1. C replacing O, plus added H, near the interface of an amorphous SiO₂ layer on amorphous InGaZnO₄, 2.2 Å into the a-InGaZnO₄ from interface 2: TASK (remark: one site in one model; shallow levels aren't counted; the passivant doesn't stay bonded at the defect; includes a wider rearrangement of the stack) stable charge with the Fermi level at the VBM of amorphous InGaZnO4 7 e, stable charge with the Fermi level at the CBM of amorphous InGaZnO4 -1 e
2. N on O's site near the interface of amorphous Al2O3 on amorphous InGaZnO4, 5.2 Å into the amorphous Al2O3 from interface 2, at a site bonded to 3 Al: HSE06 (remark: one site in one model; shallow levels aren't counted; a nearby site is lower; a lower state of another sort isn't counted; includes a wider rearrangement of the stack; a more oxidized form may be more stable) stable charge with the Fermi level at the VBM of amorphous InGaZnO4 5 e, stable charge with the Fermi level at the CBM of amorphous InGaZnO4 -1 e